First-principles data

Q: What does PBEsol give for randomly placed Ti atoms on W sites in WC in P-6m2 (11.8 per 100 lattice sites, or 24% of the W sites)?
A: The g(E_F), electronic density of states per atom at the Fermi level is 0.52 states/(eV atom).